Computed values

We ran rev-vdW-DF2 on the CNC adsorbate on Co(0001) and found that its net charge of the adsorbed species by Bader analysis is -1.04 e, its Δφ on adsorption at 0.85 nm² per adsorbate is 0.21 eV and its highest harmonic wavenumber of the adsorbate is 1101 1/cm.
When F adatom on Ir(211) precovered with 16.4 Si atoms per nm² (1.09 nm² cell) is calculated with rev-vdW-DF2 (remark: the surface itself rearranges; the layer is metastable), the net charge of the adsorbed species by Bader analysis is -0.86 e, the work function change upon adsorption, ΔΦ is 0.18 eV and the highest harmonic wavenumber of the adsorbate is 623 1/cm.
We ran r2SCAN+rVV10 on atomic Br on beta-Si3N4(0001) with 6.0 NH2/nm² and 6.0 NH/nm² (coverage 0.67 per nm²) (remark: a self-trapped state could be lower; the gap nearly closes, so it's sensitive to the cell and method) and found that its net charge of the adsorbed species by Bader partitioning is -0.71 e, its ΔE_vac on adsorption is 1.63 eV and its absolute Hirshfeld spin moment of the adsorbate is 0.08 Bohr magnetons.
We ran r2SCAN+rVV10 on Si(100)-(2×1) with one NH2 and one H on each dimer (NH2 all on the same side of the row) and adsorbed C2H4 (coverage 0.85 per nm², intact) (remark: at best metastable, as a reacted form is lower in r2SCAN+rVV10) and found that its net charge of the adsorbed species by Bader partitioning is 0.00 e and its ΔE_vac on adsorption is -0.07 eV.
We ran rev-vdW-DF2 on HCO on Cl/Mo(110) at an Cl precoverage of 8.9 atoms/nm² (1.12 nm² cell) and found that its net charge of the adsorbed species by Bader analysis is -1.10 e, its work function change upon adsorption, ΔΦ is -0.02 eV and its highest harmonic wavenumber of the adsorbate is 2932 1/cm.
We ran rev-vdW-DF2 on CH3CCHCCH2 on the mixed aluminum/rhodium-terminated RhAl (110) surface and found that its net charge of the adsorbed species by Bader analysis is -1.50 e, its Δφ on adsorption at 1.01 nm² per adsorbate is -0.55 eV and its highest harmonic wavenumber of the adsorbate is 3033 1/cm.
We ran r2SCAN+rVV10 on SiH3(NMe2) adsorbed on fluorinated bixbyite In2O3(111), with 3.4 bridging F per nm² (coverage 0.56 per nm², intact) (remark: at best metastable, as a reacted form is lower in r2SCAN+rVV10; a bond of the surface opens) and found that its net charge of the adsorbed species by Bader partitioning is 0.17 e and its ΔE_vac on adsorption is -0.48 eV.
When N2O adsorbed on bare Cu(111) (coverage 1.14 per nm², intact) is calculated with r2SCAN+rVV10 (remark: at best metastable, as a reacted form is lower in r2SCAN+rVV10), the net charge of the adsorbed species by Bader partitioning is -0.05 e and the adsorption-induced work function change is -0.16 eV.
When TiCl4 on an isolated monolayer of MoS2 (coverage 0.72 per nm², intact) is calculated with r2SCAN+rVV10, the net charge of the adsorbed species by Bader partitioning is -0.01 e and the ΔE_vac on adsorption is 0.00 eV.
We ran rev-vdW-DF2 on cyclo-CH2CH2CH2CH2CH adsorbed on the Ni/Si-terminated NiSi(111) surface and found that its net charge of the adsorbed species by Bader analysis is -0.61 e, its Δφ on adsorption at 1.16 nm² per adsorbate is -0.37 eV and its highest harmonic wavenumber of the adsorbate is 2996 1/cm.
We ran r2SCAN+rVV10 on SiH3 adsorbed on the hydroxylated (0001) surface of α-Al2O3, with 15.3 bridging OH groups per nm² (coverage 0.73 per nm², intact) and found that its net charge of the adsorbed species by Bader partitioning is 0.00 e, its ΔE_vac on adsorption is 0.17 eV and its absolute Hirshfeld spin moment of the adsorbate is 0.92 Bohr magnetons.
When PO adsorbed on Al/Ni-terminated NiAl(110) is calculated with rev-vdW-DF2, the net charge of the adsorbed species by Bader analysis is -0.83 e, the Δφ on adsorption at 0.94 nm² per adsorbate is 0.27 eV and the highest harmonic wavenumber of the adsorbate is 761 1/cm.
We ran r2SCAN+rVV10 on MeCHO adsorbed on amorphous HfO2 with 6.7 OH per nm² (coverage 0.84 per nm², intact) (remark: one small patch, and a learned potential made the glass; a bond of the surface opens) and found that its net charge of the adsorbed species by Bader partitioning is -0.13 e and its ΔE_vac on adsorption is 0.19 eV.
We ran rev-vdW-DF2 on CH adsorbed on Ru(0001) precovered with 3.9 CN per nm² (1.02 nm² cell) and found that its net charge of the adsorbed species by Bader analysis is -0.40 e, its work function change upon adsorption, ΔΦ is -0.13 eV and its highest harmonic wavenumber of the adsorbate is 2974 1/cm.
When CH2NH2 adsorbate on IrSi(011) with Si termination, indexed with axes b < a < c is calculated with rev-vdW-DF2, the net charge of the adsorbed species by Bader analysis is -0.25 e, the Δφ on adsorption at 1.57 nm² per adsorbate is -0.72 eV and the highest harmonic wavenumber of the adsorbate is 3394 1/cm.
We ran r2SCAN+rVV10 on NO on hydroxylated anatase TiO2(001) with 4.7 terminal OH per nm² (coverage 0.78 per nm², intact) (remark: the real surface's reconstruction is left out) and found that its net charge of the adsorbed species by Bader partitioning is 0.04 e, its ΔE_vac on adsorption is -0.16 eV and its absolute Hirshfeld spin moment of the adsorbate is 0.87 Bohr magnetons.
When Mo(CO)6 on rutile-phase SnO2(110) bearing 4.7 singly coordinated OH and 4.7 bridging OH per nm² (coverage 0.78 per nm², intact) is calculated with r2SCAN+rVV10, the net charge of the adsorbed species by Bader partitioning is -0.01 e and the ΔE_vac on adsorption is 0.04 eV.
We ran r2SCAN+rVV10 on TaCl5/a-SiO2 (dried surface, strained exposed Si, 1.4 free OH nm⁻²) (coverage 0.69 per nm², intact) (remark: one small patch, and a learned potential made the glass; the surface is metastable, as it has a lower form; at best metastable, as a reacted form is lower in r2SCAN+rVV10; a bond of the surface opens) and found that its net charge of the adsorbed species by Bader partitioning is -0.20 e and its ΔE_vac on adsorption is 1.57 eV.
We ran rev-vdW-DF2 on SiH3SiH2 adsorbed on Ni(111) (remark: some starts fell apart, so it may be short-lived) and found that its net charge of the adsorbed species by Bader analysis is 0.26 e, its Δφ on adsorption at 0.85 nm² per adsorbate is -0.61 eV and its highest harmonic wavenumber of the adsorbate is 2174 1/cm.
We ran rev-vdW-DF2 on cyclo[CCCHCHCH] adsorbed on Mo/Si-terminated tetragonal MoSi2(110) and found that its net charge of the adsorbed species by Bader analysis is -1.73 e, its Δφ on adsorption at 1.25 nm² per adsorbate is -0.34 eV and its highest harmonic wavenumber of the adsorbate is 3125 1/cm.
We ran r2SCAN+rVV10 on NEt3 adsorbed on hydroxylated monoclinic ZrO2(-111), with 4.5 bridging OH per nm² (coverage 0.75 per nm², intact) and found that its net charge of the adsorbed species by Bader partitioning is 0.03 e and its ΔE_vac on adsorption is -0.46 eV.
We ran r2SCAN+rVV10 on HBr adsorbed on a free sheet of graphene (coverage 0.77 per nm², intact) and found that its net charge of the adsorbed species by Bader partitioning is -0.01 e and its adsorption-induced work function change is 0.26 eV.
We ran r2SCAN+rVV10 on PH3 adsorbate on a clean AlN(10-10) substrate (coverage 1.08 per nm², intact) and found that its net charge of the adsorbed species by Bader partitioning is -0.03 e and its ΔE_vac on adsorption is -0.72 eV.
When CoCp(CO)2 adsorbed on TiN(111), with a full layer of NH in the places of the next N (coverage 1.08 per nm², intact) is calculated with r2SCAN+rVV10 (remark: an idealized termination), the net charge of the adsorbed species by Bader partitioning is -0.05 e and the adsorption-induced work function change is -0.12 eV.
When AlMe2(OiPr) adsorbed on hydroxylated wurtzite ZnO(10-10), with 3.0 terminal OH, 3.0 bridging OH and 3.0 H2O per nm² (coverage 0.75 per nm², intact) is calculated with r2SCAN+rVV10, the net charge of the adsorbed species by Bader partitioning is 0.07 e and the ΔE_vac on adsorption is 0.49 eV.
We ran rev-vdW-DF2 on the CC(CF3)O adsorbate on Rh(211) and found that its net charge of the adsorbed species by Bader analysis is -0.84 e, its Δφ on adsorption at 1.07 nm² per adsorbate is 0.36 eV and its highest harmonic wavenumber of the adsorbate is 1238 1/cm.
We ran r2SCAN+rVV10 on ZrCl4 on unpassivated, bare Ti(0001) (coverage 0.84 per nm², intact) (remark: partly dissociated, with a bond stretched by over 18%; may include a change of the slab's magnetic state; the slab's magnetism is unchecked; the slab's magnetism is probably much exaggerated; at best metastable, as a reacted form is lower in r2SCAN+rVV10; some Bader basins are ill defined) and found that its net charge of the adsorbed species by Bader partitioning is -2.12 e.
When c-[CH2CH2CH2CH2CH2CH] adsorbed on Al3Ti(110) with Al termination is calculated with rev-vdW-DF2, the net charge of the adsorbed species by Bader analysis is -0.73 e, the Δφ on adsorption at 1.4 nm² per adsorbate is -0.04 eV and the highest harmonic wavenumber of the adsorbate is 2952 1/cm.
When SiMeCl3 adsorbed on bare Ge(100), with buckled dimers (p(2×2)) (coverage 0.78 per nm², intact) is calculated with r2SCAN+rVV10 (remark: at best metastable, as a reacted form is lower in r2SCAN+rVV10), the net charge of the adsorbed species by Bader partitioning is -0.02 e and the ΔE_vac on adsorption is -0.34 eV.
When Ga(NMe2)3 adsorbed on amorphous InGaZnO4 with 6.9 OH per nm² (coverage 0.86 per nm², intact) is calculated with r2SCAN+rVV10 (remark: one small patch, and a learned potential made the glass; the surface is metastable, as it has a lower form; a bond of the surface opens), the net charge of the adsorbed species by Bader partitioning is 0.15 e and the ΔE_vac on adsorption is -0.48 eV.
We ran r2SCAN+rVV10 on OH adsorbed on GaN(0001), with OH on three in four of the top Ga atoms and H2O on the rest (coverage 0.95 per nm², intact) (remark: a self-trapped state could be lower; the gap nearly closes, so it's sensitive to the cell and method; the slab has an unscreened polarization field; the surface is metastable, as it has a lower form; at best metastable, as a reacted form is lower in r2SCAN+rVV10; a bond of the surface opens) and found that its net charge of the adsorbed species by Bader partitioning is -0.68 e, its ΔE_vac on adsorption is 0.15 eV and its absolute Hirshfeld spin moment of the adsorbate is 0.01 Bohr magnetons.
We ran r2SCAN+rVV10 on SiMe3(NMe2) adsorbed on a free monolayer of h-BN (coverage 0.74 per nm², intact) and found that its net charge of the adsorbed species by Bader partitioning is 0.00 e and its ΔE_vac on adsorption is -0.09 eV.